Computed values

IrCuIn2 [No. 47] | SOGGA | DOS within ~0.2 eV of EF 0.369 states/eV per atom | Fermi velocity averaged over the Fermi surface 6.416 10⁵ m/s